DFT results

| Crystal | Symmetry | System | Functional | Result |
|---|---|---|---|---|
| magnesium scandium sulfide (MgSc₂S₄) | C2/m | - | r²SCAN | formation energy with respect to competing phases 61 meV atom⁻¹ |
| Ba2CuInS4 | P21/m | - | r²SCAN | density 4.61 g/cc; formation energy with respect to competing phases 35 meV atom⁻¹; E_coh 4.29 eV atom⁻¹ |
| Fe₂Cr₂O₉ | C2/m | - | r²SCAN+U+rVV10 | density 3.08 g/cc; formation energy with respect to competing phases 90 meV atom⁻¹ |
| monoclinic gallium(III) sulfide | Cc | - | derived from r²SCAN and from the RPA on formation and cohesion (on r²SCAN's orbitals) | RPA correction to the DFT formation energy -0.04 eV atom⁻¹ |
| RuIrSe₄ | Pmn2₁ | - | r²SCAN+rVV10 | volume per atom 19.0 A^3/atom |
| BaRuI₆ | P-1 | - | r²SCAN | density 4.62 g/cc; formation energy with respect to competing phases 25 meV atom⁻¹; E_coh 2.82 eV atom⁻¹ |
| Cu₅FeO₄ | I-4m2 | - | HSE | formation energy per atom -0.69 eV atom⁻¹ |
| HfHO | P-4m2 | - | r²SCAN | net magnetization 0.00 μB per atom |
| Hf₃TaSb₄ | R3 | (11-23)-oriented surface | r²SCAN | surface energy 1.17 J/m2 |
| Ca3ZnCoO6 | R-3c | double counting: following, kelvin: 600 | PBEsol+DMFT at 600 K, paramagnetic | DMFT band gap in the paramagnetic phase 0.6 eV; largest PM-state long-lived site magnetic moment along one axis calculated with DMFT 1.00 μ_B; maximum DMFT instantaneous local moment √⟨m_z²⟩ 1.54 μ_B |
| MgBe₆C₂N₂ | I4/mmm | - | r²SCAN | net magnetization 0.00 μB per atom |
| RbTlO₂ | Fdd2 | - | r²SCAN | formation energy per atom -1.10 eV atom⁻¹ |
| Tl2Ca2O5 | Cmc21 | - | r²SCAN | bulk modulus 108 GPa |
| Cs2SnGeCl6 | Fm-3m | - | HSEsol | calculated band gap E_g 1.10 eV |
| SrTiO₂ | P4mm | - | r²SCAN+U | formation energy per atom -2.84 eV atom⁻¹ |
| LaV₂Ag | Cmmm | - | r²SCAN | density 6.71 g/cc; formation energy with respect to competing phases 263 meV atom⁻¹; E_coh 3.91 eV atom⁻¹; N(E_F) 0.67 per eV per atom |